Computed values

Within rev-vdW-DF2//r2SCAN+rVV10, the reaction O-H* + CoCp(CO)2 → O-Co(CO)2* + CpH (CoCp(CO)2 = dicarbonyl(cyclopentadienyl)cobalt) at a full inhibitor layer of acetic acid (bound by AcOH + OH* → C2H3O2* + H2O; 0.7 per nm²) on methylated amorphous SiO2 (a model of SiOCH), with 2.8 Si-CH3 and 1.4 OH per nm² (1.45 nm² cell) (remark: not checked against measurements; one patch of a glass that a learned potential made; the slab may have a lower form) is found to have a transition-state energy relative to the separated reactants of 1.84 eV, an E$_a$ from the adsorbed state of 2.42 eV, a change in transition-state energy on inhibition, inhibited minus uninhibited, most favourable site on each surface of 0.71 eV, a ΔE$_{rxn}$ (separated reactants → adsorbed products) of 1.11 eV and an E(separated products) − E(separated reactants) of 2.07 eV.
Within rev-vdW-DF2//r2SCAN+rVV10, the reaction Ni(dmap)2 → C10H23N2NiO2* + H* (by C-H scission; Ni(dmap)2 = bis(1-dimethylamino-2-propoxo)nickel) on bare Ru(0001) (1.57 nm² cell) (remark: r2SCAN+rVV10 missed its lab check on barriers; its electronic state is in doubt; the adsorbed molecule has a nearly broken bond) is found to have an E$_a$ from the adsorbed state of 0.46 eV.
Within HSE06-D3(BJ)//r2SCAN+rVV10, the reaction O-[C3H9Si]* + HfCl4 → O-HfCl3* + [C3H9Si]Cl at a full inhibitor layer of (dimethylamino)trimethylsilane (bound by SiMe3(NMe2) + H* → SiC3H9* + C2H7N; 3.1 per nm²), less one molecule per cell, on hydroxylated monoclinic HfO2(-111), with 2.3 terminal OH and 2.3 bridging OH per nm² (1.31 nm² cell) (remark: not checked against measurements; the reference layer relaxed to a lower form) is found to have a transition-state energy relative to the separated reactants of -1.35 eV, an E$_a$ from the adsorbed state of 1.46 eV, a ΔE$_{rxn}$ (separated reactants → adsorbed products) of -2.07 eV and an E(separated products) − E(separated reactants) of -1.40 eV.
Within transition-state theory on optB88-vdW//r2SCAN+rVV10, the reaction [C4H9S]* + SiH2(NEt2)2 → NEt2* + [C4H9S]SiH2(NEt2) (SiH2(NEt2)2 = bis(diethylamino)silane) at a full inhibitor layer of butanethiol (bound by BuSH → C4H9S* + ½ H2; 6.1 per nm²) on clean (111) surface of copper (1.48 nm² supercell, gas pressure 10 Pa) (remark: not checked against measurements; a surface atom is drawn up, over an unknown barrier; from a constrained structure, not a true saddle; with estimated vibrations) is found to have a log10 of the rate constant from the adsorbed state in s⁻¹ at 250 °C of -16.4.